DFT results

| crystal | symmetry | system | theory | remark | enthalpy of formation [eV per atom] | measured |
|---|---|---|---|---|---|---|
| RuIrCo3 | Imm2 | - | HSE06 | doubtful: it includes the strain energy of another functional's geometry | 0.11 | - |
| MgZn3Ge2Si2O12 | #1 | - | vdW-DF-C09 | doubtful: it includes the strain energy of another functional's geometry | -2.24 | - |
| Ti3VS8 | Immm | - | r2SCAN | - | -1.28 | - |
| InCuHfSeS2 | #11 | - | r2SCAN | - | -1.04 | - |
| Mg3S2Te | #8 | - | PET-MAD-S 1.6 (machine-learned potential) | - | -1.43 | - |
| Ti5Pd | Cmmm | - | r2SCAN+SOC | doubtful: it includes the strain energy of another functional's geometry | -0.18 | - |
| Hf6MnZn5 | #71 | - | SevenNet-0 (machine-learned potential) | - | -0.21 | - |
| Ca4Ir4Ru3Au | #10 | - | r2SCAN | - | -0.31 | - |
| ScCoFeGe2 | #119 | - | LDA | doubtful: it includes the strain energy of another functional's geometry | -0.52 | - |
| BaAu3Ge | #129 | - | r2SCAN | - | -0.59 | - |
| MgRuCoSi | #216 | - | vdW-DF-cx | doubtful: it includes the strain energy of another functional's geometry | -0.31 | - |
| In2SeS | #186 | isolated sheet, layer count 1 | PET-OMat-S+D3(BJ) (machine-learned potential) | - | -0.48 | - |
| HgZn2Te3 | #44 | - | LDA | doubtful: it includes the strain energy of another functional's geometry | -0.29 | - |
| Ge5Si2C9 | #6 | - | r2SCAN | doubtful: it includes the strain energy of another functional's geometry | 0.76 | - |
| BaSr3Pd | #107 | - | HSE06 | doubtful: it includes the strain energy of another functional's geometry | -0.34 | - |
| AgAu5O4 | #12 | - | MACE-MPA-0 (machine-learned potential) | - | -0.14 | - |
| B-ditantalum pentoxide | - | - | vdW-DF | doubtful: it includes the strain energy of another functional's geometry | -3.16 | Ta2O5 (phase not stated): formation enthalpy -488.8 kcal/mol (298 K, combustion calorimetry) |
| Zn2WO4 | #15 | - | PBEsol | - | -1.62 | - |
| MoW3Pt8 | C2/m | - | PET-OMAD-S (machine-learned potential) | - | -0.38 | - |
| W6Ag | R-3 | - | r2SCAN+SOC | doubtful: it includes the strain energy of another functional's geometry | 0.30 | - |
| PbMn2O6 | #162 | - | HSE06 | not the ground state; doubtful: it includes the strain energy of another functional's geometry | -1.34 | - |
| In8TeS2Se5 | Pm | sheet, 1 layer | r2SCAN+D3(BJ) | - | -0.60 | - |
| Co5Cu | P-6m2 | - | PBEsol | - | 0.04 | - |
| Pb3Se2S | #63 | - | r2SCAN | - | -0.62 | - |
| Pd2Ni3GeSi3 | #38 | - | PET-OMat-S (machine-learned potential) | - | -0.39 | - |
| SrIrIn2Ga2 | #51 | - | PET-OMat-S (machine-learned potential) | - | -0.45 | - |
| MgZrPtPd | #216 | - | LDA | doubtful: it includes the strain energy of another functional's geometry | -0.86 | - |
| ferrous tantalate | #12 | - | r2SCAN | - | -2.68 | - |
| Mo10B4AsP | #97 | - | PET-OMat-S (machine-learned potential) | - | -0.35 | - |
| Mn6Al2GaB6 | C2/m | - | PBEsol | - | -0.46 | - |
| ThTlAuS3 | Cmcm | - | PET-OMat-S (machine-learned potential) | - | -1.13 | - |
| Pd4CuAl3 | #123 | - | PBEsol | - | -0.76 | - |